First-principles data

Ga on Mg's site in MgO in Fm-3m (in its lowest form at each charge) was studied in HSE06 (remark: not checked against measurements), where its relaxation volume (charge state -1, electron reservoir at the VBM) equals 14.7 Å3, its relaxation volume in charge state -1 with the Fermi level at the conduction band minimum equals 4.4 Å3, its biaxial strain coefficient of the formation energy ((001) plane, tensile strain positive) in charge state -1, Fermi energy at the valence-band maximum equals -209 meV/% and its slope of defect formation energy vs. tensile strain, uniaxial stress along [110], charge -1, Fermi level at the valence band edge equals -100 meV/%.
Interstitial Sn in wurtzite AlN in P63mc (in the lowest form on its migration path) was studied in HSE06 (remark: depends on the cell's size; a rival form or path lies close; not checked against measurements), where its defect relaxation volume for q = 0 equals 27.9 Å3.